crystal, case, theory, remark, "Nb 3d5/2 binding energy (referenced to the Fermi level, calibrated to one measured line) [eV]", Nb 3d5/2 core-level shift with respect to the substrate line [eV]
clean Nb(110), "surface Nb atom (bonded to 10 Nb, and to Cl of the adsorbate; level with the adsorbate-free surface's top heavy atom; one of 7 alike) beside the adsorbed product of the step MoCl5 → MoCl4* + Cl*, adsorbed at a surface density of 0.81 × 10¹⁴ per cm²", PBEsol ΔSCF on r2SCAN+rVV10 geometries, "its lab check passed, but had no case like this; the product may have lower forms", 202.64, 0.37